{"compound": "hydrogen interstitial in melt-quenched amorphous InGaZnO4 (3 K/ps)", "system": "168-atom sample no. 6", "method": "r²SCAN", "remark": "a learned potential made the glass; the activation energy is too high, to judge by measurements", "long-range migration barrier from the deepest site (charge +1) [eV]": 1.28}